TaGa3 [I4/mmm]
functional: PBEsol
remark: doubtful
unscreened plasma energy in the basal plane: 2.721 eV

TiAl3-type NbGa3, ε_biax = +1.5% in the (001) plane, all other strains zero
functional: PBEsol
remark: doubtful
unscreened plasma energy in the basal plane: 2.174 eV

hexagonal palladium monotelluride
functional: PBEsol
remark: doubtful
unscreened plasma energy in the basal plane: 5.397 eV

LaAlGe [I41md], +3.6% biaxial strain in the (001) plane
functional: PBEsol
remark: doubtful
unscreened plasma energy in the basal plane: 2.060 eV
Drude plasma energy ħω_p along the c axis: 1.536 eV

Zr2HfC3 [P-3m1, no. 164], with the lattice vectors of Zr2TiC3
functional: PBEsol
remark: doubtful
unscreened plasma energy in the basal plane: 3.322 eV

3R-CaSi2 [R-3m]
functional: r2SCAN
remark: doubtful
unscreened plasma energy in the basal plane: 1.818 eV

MoTi2N3 [I4/mmm, no. 139], with the lattice vectors of ZrTi2N3
functional: PBEsol
remark: doubtful
unscreened plasma energy in the basal plane: 7.253 eV

NiAs-type nickel monotelluride [P63/mmc, no. 194]
functional: PBEsol
unscreened plasma energy in the basal plane: 5.619 eV
product of resistivity and electron mean free path, averaged over directions: 7.996 10⁻¹⁶ Ω m²
resistivity–mean free path product in the basal plane: 9.499 10⁻¹⁶ Ω m²
ρλ figure of merit for c-axis transport: 6.073 10⁻¹⁶ Ω m²

B32 lithium aluminide, +1.5% strain applied along the [111] axis
functional: PW91
remark: doubtful
unscreened plasma energy in the basal plane: 2.667 eV